Computed values

Task: estimate the r2SCAN meta-GGA result for Y6Si2AsSe3 (C2/m).
Answer: lightness (L*) 64, CIELAB a* (+ red, − green) 2, b* 2 and CIELAB chroma 3

Task: estimate the r2SCAN meta-GGA result for La2ScIr4Ge3 (P-4m2).
Answer: total DOS at the Fermi energy calculated with SOC 0.53 per eV per atom

Task: estimate the r2SCAN+rVV10 result for C17H15IO2S (P-1).
Answer: average QTAIM atomic volume of C 10.1 Å3, average QTAIM atomic volume of H 6.7 Å3, average QTAIM atomic volume of O 16.5 Å3, average QTAIM atomic volume of S 15.8 Å3 and average QTAIM atomic volume of I 42.6 Å3

Q: What does r2SCAN meta-GGA give for the 193Ir Mössbauer spectrum of NiIr2 (Immm)?
A: The δIS (Ir, rel. to Ir metal) is 0.53 mm/s.

Q: What does r2SCAN meta-GGA give for TiCoNiGe (F-43m)?
A: The maximum spin moment within an atomic sphere is 1.32 μ_B.

Task: estimate the r2SCAN meta-GGA result for SrZn3Sn2 (C2/m).
Answer: unscreened plasma energy of the conduction electrons 2.65 eV, smallest eigenvalue of the unscreened plasma frequency tensor 1.91 eV, lowest bulk plasmon energy 11.94 eV, absorptance averaged over the solar spectrum in the opaque limit 42 %, T_vis of a 10 nm film 15 % and width of the hyperbolic frequency range 0.00 eV

Q: What does r2SCAN shifted to the HSE06 gap give for Na2Er2B2TeO10 (P21/c)?
A: The zero-frequency electronic refractive index is 1.75, the optical permittivity ε_opt is 3.07, the 589 nm refractive index is 1.77, the long-wavelength refractive-index anisotropy is 0.018, the 589 nm birefringence is 0.019 and the Abbe number Vd is 52.

Q: What does r2SCAN+U give for Li3Mn2FeO6 (C2/m)?
A: The distance to the convex hull is 43 meV/atom and the ρ is 4.29 g cm⁻³.

Task: estimate the r2SCAN meta-GGA result for La2PtZn3Ge4 (P-4m2).
Answer: width of the hyperbolic frequency range 0.00 eV and interband ε2 averaged over 800–2500 nm 38

Q: What does r2SCAN meta-GGA give for Ca3MgAg3 (C2/m)?
A: The n(Ag 4d) per atom summed over filled states is 9.9 and the centre of gravity of the occupied Ag 4d states with respect to the Fermi energy is -5.16 eV.

Task: estimate the r2SCAN meta-GGA result for ScHfGe (P4/nmm).
Answer: total DOS at the Fermi energy calculated with SOC 0.55 per eV per atom

Task: estimate the r2SCAN meta-GGA result for RhIrGa4 (I41/amd).
Answer: ε2 at 3 eV excluding the intraband (Drude) term 10 and ε2 at 5 eV excluding the intraband (Drude) term 4.0

Task: estimate the r2SCAN meta-GGA result for CrVSe3 (P21/m).
Answer: calculated direct band gap 0.58 eV

Task: estimate the r2SCAN meta-GGA result for VPd6Tl (P4/mmm).
Answer: free-carrier plasma frequency 3.20 eV, rms Fermi velocity ⟨v_F²⟩^(1/2) 3.17 ×10⁵ m/s, resistivity–mean free path product (ρλ) 18.2 ×10⁻¹⁶ Ω m², minimum plasma energy ħω_p 1.71 eV, max. plasma freq. 3.72 eV and resistivity–mean free path product along the best axis 14.0 ×10⁻¹⁶ Ω m²

Task: estimate the r2SCAN+U result for MgCo3P8O24 (C2).
Answer: distance to the convex hull 0.0 meV/atom and ρ 3.23 g cm⁻³

Q: What does r2SCAN meta-GGA give for Y3Pt4Ge2 (C2/m)?
A: The N(EF) is 0.43 per eV per atom.

Q: What does r2SCAN meta-GGA give for Ag5SF5 (C2/m)?
A: The volume is 16.1 Å³ per atom.

Q: What does r2SCAN+rVV10 shifted to the HSE06 gap give for C16H12BrN3S (P-1)?
A: The zero-frequency electronic refractive index is 2.16, the optical permittivity ε_opt is 4.68, the 589 nm refractive index is 1.96, the long-wavelength refractive-index anisotropy is 1.151, the 589 nm birefringence is 1.108 and the E_onset (direct absorption, α = 1/μm) is 1.70 eV.

Task: estimate the r2SCAN meta-GGA result for ScZrB24 (R-3m).
Answer: ΔHf -0.23 eV atom⁻¹

Task: estimate the r2SCAN+rVV10 shifted to the HSE06 gap result for Na3PmCl6 (R3).
Answer: zero-frequency electronic refractive index 1.65, optical permittivity ε_opt 2.72, 589 nm refractive index 1.67, long-wavelength refractive-index anisotropy 0.005, 589 nm birefringence 0.005 and Abbe number Vd 42

Task: estimate the r2SCAN meta-GGA result for K4InO3 (P-1).
Answer: average K Bader charge 0.79 e, average In Bader charge 1.07 e and average O Bader charge -1.41 e

Task: estimate the r2SCAN meta-GGA result for Mn2Ni2GeSi (Pmc21).
Answer: ΔHf -0.42 eV atom⁻¹

Task: estimate the r2SCAN meta-GGA result for La3Pd3Si (C2/m).
Answer: worst-axis resistivity scaling figure of merit ρ0 × λ 36.5 ×10⁻¹⁶ Ω m²

Task: estimate the r2SCAN meta-GGA result for Ti6RhSe2 (P-62m).
Answer: absorption cross section per unit volume of a small sphere in water from 400 to 700 nm 13 μm²/μm³ and absorption cross section per unit volume of a small sphere in water from 700 to 1350 nm 3.7 μm²/μm³